Computed values

At the DFT (PBEsol) level, Sn₂KCl₅ [I4/mcm] (at a pressure of 4 GPa) shows a hole mass (harmonic mean over directions) of 0.970 m_e.
According to DFT (PBE), an ultrathin sheet of InSe (indium monoselenide) (uniaxial strain of +1.2% in the sheet plane, transverse to the shortest primitive vector) has a calculated band gap of 1.37 eV.